{"formula": "fluorite-type Al2Cu", "sg": "Fm-3m", "case": "+3% biaxial strain in the (001) plane, other dimensions held", "xc": "PBEsol", "lowest zone-center optical phonon frequency (negative if imaginary) [1/cm]": 235.5}